compound; space group; system; theory; remark; net spin on the atom (in its Voronoi cell) [electrons]
4H-CSi; No. 186; Al atom occupying a Si lattice site, 4H polytype, charge 0, spin 1/2, on the hexagonal site of Si, about C1 symmetry, nucleus: Si with 4 C at 1.86 to 1.90 Å, 1.86 Å from the atom with the most spin; r2SCAN on HSE06 geometries; "the cell is far too small for this state; sensitive to the k-mesh"; 0.003
diamond cubic Si; Fd-3m; Au on Si's site next to B on Si's site, charge 0, spin 1, about C1 symmetry, nucleus: Au with 1 B at 2.27 Å and 3 Si at 2.47 to 2.49 Å, part of the defect, 2.27 Å from the atom with the most spin; DD-PBE0 on HSE06 geometries; the ground state is unsure; 0.294